According to DFT-r2SCAN, Mg substituting for Ca (site 3 of 3) in Ca5Ga2N4 (P21/c) (1 in 20) has a lattice constant a of 6.040 Å, a b lattice parameter of 14.26 Å, a c of 4.793 Å, a ⟨d_NN⟩ (dopant site, 4-fold coordination) of 2.224 Å and a volumetric strain based on volume per atom of -1.145 %. According to BEEF-vdW, a neutral Cr vacancy in Zn2Co2Cr (I4/mmm) (25-atom supercell, referenced to the pure elements) (remark: doubtful: it includes the strain energy of another functional's geometry) has an energy of formation of 2.2 eV. At the r2SCAN+SOC level, a neutral Ir-on-V antisite in Y2VIr3 (R-3m) (24-atom cell, from the pure elements) shows an energy of formation of 0.5 eV. At the SevenNet-l3i5 (machine-learned potential) level, a (101)-oriented surface of FeCr4Nb5 (P4/mmm) (6.0 Å thick) shows a specific surface energy of 2.3 J m-2. At the DFT-r2SCAN level, a (010)-oriented surface of TlGeI3 (Pnma) (8.6 Å thick) shows a VBM depth below vacuum of 5.9 eV. According to DFT-r2SCAN, a (10-10)-oriented surface of CuNiSr2 (P6_3/mmc) (10.8 Å thick) has a work function of 2.9 eV. According to OFR2, InSc3C (R-3m) (remark: doubtful: the average over energy may be far from the value at the Fermi level itself, and can even change the other way) has a density of states within about 0.4 eV of the Fermi energy of 0.248 states/eV per atom. According to DFT (LDA), neutral N in an interstitial position in Al3PtLa2 (R-3m) (24-atom supercell) has a density of states within about 0.4 eV of the Fermi energy of 0.573 states/eV per atom. According to PET-OMat-S (machine-learned potential), CsRbMnI6 (F-43m) has a mean atomic volume of 43 A^3/atom. At the DFT-r2SCAN level, a (100)-oriented surface of ZnHg3Se4 (I-42m) (9.0 Å thick) shows a theoretical energy gap of 1.0 eV. At the DFT-r2SCAN level, Au2Nb (P6/mmm) shows a theoretical energy gap of 0.0 eV. At the DFT-PBEsol level, a neutral Al antisite on the Co site (next to 12 Co) in AlCo7 (Fm-3m) (Al-rich case, periodic cell with 32 atoms) shows an energy of formation of -1.0 eV. According to r2SCAN+rVV10, SnMo3S6Se2 (P3m1) has a lattice constant a of 3.311 Å and a c of 24.97 Å. According to DFT-HSE06, the (100) surface of CaMnF6 (C2/m) (7.8 Å film) has a theoretical energy gap of 5.3 eV. At the DFT-PBEsol level, KO3I (P2_1/m) shows a minimum distance between any two atoms of 1.822 Å. At the N12 level, a Ta substitutional on Co in cubic Laves phase Co2Ti (1-in-16 replacement) shows a substitution energy E_sub of 0.6 eV.